DFT results

Cs₅GeP₃ (#62) | r2SCAN+rVV10 | elastic stiffness constant C44 7.1 GPa | elastic stiffness constant C55 6.8 GPa | elastic stiffness constant C66 9.5 GPa
Rb₂LiTaSe₄ (#70) | r2SCAN+rVV10 | energy above the convex hull 25 meV atom⁻¹ | cohesion energy 4.08 eV per atom | mass density 4.43 g/cm3 | E_form (SOC) -1.280 eV per atom